Calculated properties

r2SCAN run on TiAl (P4/mmm), N trapped at a vacancy of Al, N next to 1 Al and 4 Ti (remark: run without spin, though r2SCAN would give the crystal moments) finished: closest N-Al contact = 1.96 Å, closest N-Ti contact = 2.02 Å, distance from N to the nearest occupied ideal Al lattice site = 1.90 Å, d(N–nearest vacant Al site) = 2.2 Å
r2SCAN run on Ru2Al3 (I4/mmm), N trapped at a vacancy of Ru, N next to 5 Al finished: closest N-Al contact = 1.84 Å, off-centre distance of nitrogen from the closest ideal ruthenium site (vacated) = 1.28 Å
r2SCAN run on interstitial N at the Σ7 (321)[-111] symmetric tilt grain boundary in CsCl-type NiAl, 1.09 solute atoms per nm² finished: min. N-Al interatomic distance, d_min = 1.94 Å, min. N-Ni interatomic distance, d_min = 1.98 Å, q_Bader(N solute) = -2.31 e, expansion normal to the boundary relative to the clean boundary = 0.06 Å
r2SCAN run on RhAl intermetallic (#221), bound N–vacancy pair, with the vacancy on the Al site,, N next to 4 Al and 1 Rh, one Rh atom moved from its own site to a site of Al finished: closest N-Al contact = 1.92 Å, closest N-Rh contact = 2.08 Å, off-centre distance of nitrogen from the closest ideal rhodium site (vacated) = 1.20 Å